DFT results

An isolated sheet of InSb₃STe₅ in Cm (number of layers: 3) was studied in LDA (remark: doubtful), where its E_vac − E_VBM equals 5.27 eV.
Within PBEsol, the (112̄0) SrPdTe surface in P6̄m2 (d_slab = 6.9 Å) is found to have an E_vac − E_VBM of 3.98 eV.
Within LDA, an isolated sheet of ZnPS₃ is found to have an E_vac − E_VBM of 6.53 eV.
Within TASK, an isolated sheet of ReSTe in P1̄ (number of layers: 3) is found to have an E_vac − E_VBM of 5.01 eV.
the (010) Pb₄SnSe₂Te₃ surface in Imm2 (d_slab = 9.5 Å) was studied in HSE06, where its E_vac − E_VBM equals 4.68 eV.
Within PBEsol, the (100) Li₂InSbSe₄ surface in I4̄m2 (d_slab = 5.6 Å) is found to have an E_vac − E_VBM of 4.87 eV.
Within r2SCAN+rVV10, a sheet of ZrSHBr (remark: doubtful) is found to have an E_vac − E_VBM of 7.03 eV.
the (110) TiVO₄ surface in I4₁md (d_slab = 11.4 Å) was studied in HISS, where its E_vac − E_VBM equals 7.44 eV.
Within MVS, a (100)-oriented surface of neodymium oxide bromide (NdOBr) in P4/nmm (d_slab = 4.0 Å) is found to have an E_vac − E_VBM of 6.24 eV.
Within r2SCAN, a neutral palladium antisite on the iron site in a sheet of FePd₂O₆ (supercell size: 36 atoms) (remark: doubtful: the cells may differ in a second way, such as a distortion that only some of them made, so their differences needn't come from the stated change) is found to have an E_vac − E_VBM of 7.41 eV.
Within r2SCAN+D4, the (100) FrCuO₂ surface in Cmcm (d_slab = 5.5 Å) is found to have an E_vac − E_VBM of 3.06 eV.
An isolated sheet of InGa₂TeSe₂ in Cm (number of layers: 2) was studied in vdW-DF-cx (remark: doubtful), where its E_vac − E_VBM equals 5.05 eV.
Within HSE06, the (112̄0) SnHgS₂ surface in P3̄m1 (d_slab = 3.6 Å) is found to have an E_vac − E_VBM of 5.77 eV.
An isolated sheet of ordered Sn₀.₈Ge₀.₂Se₂ in C2/m (1L) was studied in r2SCAN+D3(BJ)-ATM, where its E_vac − E_VBM equals 6.22 eV.
A (100)-oriented surface of copper indium ditelluride (CuInTe₂) in Pmn2₁ (d_slab = 11.0 Å) was studied in r2SCAN, where its E_vac − E_VBM equals 4.77 eV.
the (110) SrReF₆ surface in Fm3̄m (d_slab = 9.2 Å) was studied in HISS, where its E_vac − E_VBM equals 6.55 eV.